Calculated properties

With r²SCAN, we obtain for MgZn2-type DyMg₂ a CIE L* of 75, a colour parameter a* of 4, a b* (CIELAB color) of -6 and a C*_ab of 7. With HSE06 with spin–orbit coupling, we obtain for SnGe3Te4 in R3m a conduction-band effective mass of 0.20 m_e. With r²SCAN, we obtain for AgAl₃(BO₃)₄ in R32, no. 155 an unscreened plasma frequency of 0.57 eV, a v_F,rms of 1.12 ×10⁵ m/s, an interconnect figure of merit ρλ of 189 ×10⁻¹⁶ Ω m², a minimum plasma frequency of 0.43 eV, a largest principal plasma frequency of 0.77 eV and an electrical resistivity times electron mean free path (ρ·λ) for transport along the best axis of 107 ×10⁻¹⁶ Ω m². Calculations on BaPtInSn₂ in Imm2, no. 44 with r²SCAN yield a stiffness matrix element C44 of 24.5 GPa, a stiffness matrix element C55 of 28.6 GPa and a stiffness matrix element C66 of 29.8 GPa.